Computed values

1. Tc2O3Cl4 (space group C2/m, no. 12): r2SCAN+rVV10 nearest-neighbour bond length d(Tc–O) 1.82 Å, nearest-neighbour bond length d(Tc–Cl) 2.27 Å
2. Y4Ni3RuSi4 (space group P-4m2, no. 115): r2SCAN nearest-neighbour bond length d(Ni–Si) 2.35 Å, nearest-neighbour bond length d(Ru–Si) 2.40 Å, nearest-neighbour bond length d(Y–Ni) 2.89 Å, nearest-neighbour bond length d(Y–Si) 2.96 Å
3. CaB3O5(OH) (space group Pna21, no. 33): r2SCAN nearest-neighbour bond length d(H–O) 0.97 Å, nearest-neighbour bond length d(B–O) 1.37 Å, nearest-neighbour bond length d(Ca–O) 2.33 Å
4. K3TlPu2Se6 (space group C2/m): r2SCAN+rVV10 nearest-neighbour bond length d(Pu–Se) 2.84 Å, nearest-neighbour bond length d(K–Se) 3.14 Å, nearest-neighbour bond length d(Tl–Se) 3.16 Å
5. C20H32MnN6O12 (space group P-1, no. 2): r2SCAN+rVV10 nearest-neighbour bond length d(H–O) 0.98 Å, nearest-neighbour bond length d(N–H) 1.05 Å, nearest-neighbour bond length d(H–C) 1.09 Å, nearest-neighbour bond length d(C–O) 1.24 Å, nearest-neighbour bond length d(N–C) 1.33 Å, nearest-neighbour bond length d(Mn–O) 2.15 Å
6. La2PdAu3 (space group Pmm2, no. 25): r2SCAN nearest-neighbour bond length d(Pd–Au) 2.68 Å, first-neighbor distance r(Au–Au) 2.74 Å, nearest-neighbour bond length d(La–Pd) 3.16 Å, nearest-neighbour bond length d(La–Au) 3.21 Å
7. La2Co4Ge3As (space group P4mm, no. 99): r2SCAN nearest-neighbour bond length d(Co–Ge) 2.33 Å, nearest-neighbour bond length d(Co–As) 2.34 Å, nearest-neighbour bond length d(La–Co) 3.23 Å, nearest-neighbour bond length d(La–Ge) 3.24 Å
8. Sr3CuAg (space group C2/m, no. 12): r2SCAN first-neighbor distance r(Cu–Cu) 2.44 Å, first-neighbor distance r(Ag–Ag) 2.96 Å, nearest-neighbour bond length d(Sr–Cu) 3.00 Å, nearest-neighbour bond length d(Sr–Ag) 3.28 Å
9. LiMn2(PO4)2 (space group P21, no. 4): r2SCAN+U nearest-neighbour bond length d(P–O) 1.52 Å, nearest-neighbour bond length d(Mn–O) 1.92 Å, nearest-neighbour bond length d(Li–O) 1.98 Å
10. Y2CoSn6 (space group Cmmm, no. 65): r2SCAN nearest-neighbour bond length d(Co–Sn) 2.65 Å, first-neighbor distance r(Sn–Sn) 2.93 Å, nearest-neighbour bond length d(Y–Sn) 3.16 Å
11. Sr2Au4GaSn3 (space group P-4m2): r2SCAN nearest-neighbour bond length d(Au–Sn) 2.69 Å, nearest-neighbour bond length d(Au–Ga) 2.72 Å, nearest-neighbour bond length d(Sr–Sn) 3.53 Å
12. Ca4Mg4Ru3H22 (space group P-43m, no. 215): r2SCAN nearest-neighbour bond length d(Ru–H) 1.68 Å, nearest-neighbour bond length d(Mg–H) 1.87 Å, nearest-neighbour bond length d(Ca–H) 2.38 Å
13. ordered Ba0.5Sr0.5Pt2 (space group F-43m, no. 216): r2SCAN first-neighbor distance r(Pt–Pt) 2.79 Å, nearest-neighbour bond length d(Ba–Pt) 3.28 Å, nearest-neighbour bond length d(Sr–Pt) 3.28 Å
14. CsLa3CBr6 (space group C2/m, no. 12): r2SCAN+rVV10 first-neighbor distance r(C–C) 1.43 Å, nearest-neighbour bond length d(La–C) 2.36 Å, nearest-neighbour bond length d(La–Br) 3.00 Å, nearest-neighbour bond length d(Cs–Br) 3.71 Å
15. Al2MoO4(TeO3)2 (space group Pnma, no. 62): r2SCAN nearest-neighbour bond length d(Mo–O) 1.72 Å, nearest-neighbour bond length d(Al–O) 1.86 Å, nearest-neighbour bond length d(Te–O) 1.87 Å
16. La2Pt4Sn3As (space group P-4m2, no. 115): r2SCAN nearest-neighbour bond length d(Pt–As) 2.62 Å, nearest-neighbour bond length d(Pt–Sn) 2.62 Å, nearest-neighbour bond length d(La–Sn) 3.46 Å